{"compound": "tetragonal Cs2O8Ta2Y", "space_group": "P4/mmm", "method": "DFT-PBE", "formation energy [eV/atom]": -2.5}
{"compound": "breithauptite (NiSb)", "space_group": "P63/mmc", "method": "DFT-PBEsol", "remark": "without LO-TO splitting", "highest zone-center phonon [cm-1]": 263}
{"compound": "hexagonal AlN3Nb4", "space_group": "P6_3/mmc", "method": "DFT-PBEsol", "density of states within about 0.4 eV of the Fermi level [states/eV per atom]": 0.408}
{"compound": "orthorhombic Si11Sn", "space_group": "C222", "method": "PET-MAD-S 1.6 (machine-learned potential)", "volume [Å³/atom]": 16}